Calculated properties

Crystal; Symmetry; Method; Unscreened plasma energy of free electrons [eV]; Least unscreened plasma energy over polarisations [eV]; Lowest plasmon [eV]; Plasmonic quality −ε1/ε2 at 633 nm; Sunlight absorbed by an opaque piece [%]; Daylight through a 10 nm film [%]
Sr2PtGa4Ge3; P-4m2; DFT (r2SCAN); 4.06; 1.55; 13.37; 0.07; 38; 22